Calculated properties

Au at the Σ9 (114)[1-10] symmetric tilt grain boundary in bcc Mo, substituting for Mo 1.9 Å from the boundary plane, one solute atom per 0.84 nm² | DFT (r2SCAN) (remark: this method missed its lab check) | E_seg relative to a substitutional site in bulk Mo (negative if bound) -0.78 eV
P at the coincidence interface of Mo(110) with Ti-terminated TiN(111), one solute atom per 0.98 nm², matched at 14:13 surface cells, rotated by 0.8°, TiN strained by 0.2% and -2.7% | RPBE (remark: not checked against measurements; an idealized interface, with no sites tried inside the TiN) | min E_seg vs. substitutional solute in bulk Mo (E_seg < 0: segregation favored) -0.82 eV